With optB88-vdW//rev-vdW-DF2, we obtain for the CCHCHCC adsorbate on Ru(10-11) (remark: the same calculation in rev-vdW-DF2 missed its lab check) a reaction energy of formation from gaseous CH4 and gaseous H2 of 4.62 eV.
With r2SCAN, we obtain for substitutional F at the O site in a-InGaZnO with In:Ga:Zn = 1:4:1 (O site with O–Ga bonds of 1.83, 1.87 and 1.97 Å before defect formation, ε_F at the CBM, μ = ½E(F2) and ½E(O2)) (remark: a learned potential made the glass; not checked against measurements; one site in one model) an E_f (q = +1) of -0.31 eV.
With RPBE//rev-vdW-DF2, we obtain for SiHCl2 adsorbed on Si-terminated PtSi(011) (axes b < a < c) precovered with 5.1 F per nm² (1.58 nm² surface supercell) (remark: the same calculation in rev-vdW-DF2 missed its lab check on clean surfaces) a formation energy referenced to gas-phase HCl, SiH4 and H2 of -0.85 eV and an adsorption energy penalty vs. the clean surface (positive = weaker binding) of 1.07 eV.
Calculations on substitutional F at the O site in a-InGaZnO with In:Ga:Zn = 1:2:1 (on a threefold O site with Zn (1.87, 1.91 Å) and In (1.99 Å) neighbors in the defect-free host, Fermi energy at the conduction band edge, with respect to ½F2 and ½O2) with r2SCAN (remark: a learned potential made the glass; not checked against measurements; one site in one model; the ion has left its site, so it's more like an interstitial near a neutral vacancy; includes a lasting rearrangement of the glass) yield an E_f (q = -1) of -0.07 eV.
With HSE06, we obtain for the C interstitial at SiO2/4H-SiC interfaces on the two polar faces (6.8 Å into the 4H-SiC from interface 1, the Si face, (0001), of 4H-SiC against SiO2, bonded to 1 C + 2 Si at charge +2, bonded to 1 C + 3 Si at charge -2, Fermi level at the VBM of 4H-SiC, against graphite) (remark: one site in one model; not checked against measurements) an E_f (q = +1) of 4.91 eV, an E_f (q = 0) of 6.60 eV, an E_f (q = -1) of 8.99 eV and an E_f (q = -2) of 11.75 eV.
With r²SCAN+rVV10//rev-vdW-DF2, we obtain for atomic Mo adsorbed on Si-terminated tetragonal MoSi2(112) precovered with 14.5 O per nm² (1.24 nm² cell) (remark: the same calculation in rev-vdW-DF2 missed its lab check on clean surfaces; the surface itself rearranges; the layer rearranges into a higher form than its reference, and a lower one may exist; the layer has a lower arrangement that the search missed; may include a further rebuilding of the surface) a ΔE_form vs. Mo(s) of 0.34 eV and an adsorption energy penalty vs. the clean surface (positive = weaker binding) of -0.30 eV.
Calculations on EtCp adsorbed on Ni/Si-terminated NiSi(010) (axes b < a < c) with r²SCAN+rVV10//rev-vdW-DF2 (remark: the same calculation in rev-vdW-DF2 missed its lab check) yield a reaction energy of formation from gaseous CH4 and gaseous H2 of 5.74 eV.
With r²SCAN+rVV10//rev-vdW-DF2, we obtain for the PO adsorbate on Co(0001) (remark: the same calculation in rev-vdW-DF2 missed its lab check) a formation energy referenced to gas-phase H2O, PH3 and H2 of -1.19 eV.
Calculations on atomic Cu adsorbed on Al-terminated θ-CuAl2(001) precovered with 9.6 Cl per nm² (1.46 nm² surface supercell) with optB88-vdW//rev-vdW-DF2 (remark: the same calculation in rev-vdW-DF2 missed its lab check on clean surfaces; the surface itself rearranges; the layer rearranges into a lower form than its reference; an adsorbed atom has sunk below the surface; an adsorbed state may be short-lived; may include a further rebuilding of the surface) yield a ΔE_form vs. Cu(s) of -0.18 eV and an adsorption energy penalty vs. the clean surface (positive = weaker binding) of -0.55 eV.
With HSE06 (relaxed in HSE06), we obtain for an interstitial N2 molecule in amorphous InGaZnO4 of low density (5.24 g/cm³) (at a site beside a void where it rests at charge 0 as an N2 molecule, with N bonded to no metal, and N bonded to no metal, Fermi level at the conduction band minimum, against N2 gas) (remark: a learned potential made the glass; not checked against measurements; without dispersion; one site in one model) an E_f (q = 0) of 0.03 eV.
Calculations on adsorbed Al(C2H5)3Br on Al-terminated Al3Ti(110) with r²SCAN+rVV10//rev-vdW-DF2 (remark: the same calculation in rev-vdW-DF2 missed its lab check) yield a formation energy referenced to solid Al and gas-phase HBr, CH4 and H2 of 2.33 eV.
Calculations on Mo((CH3)3CN)2(N(CH3)2)2(NH) adsorbed on Mo/N-terminated β-Mo2N(001) with rev-vdW-DF2 (remark: this method missed its lab check) yield a formation energy referenced to solid Mo and gas-phase CH4, NH3 and H2 of 5.65 eV.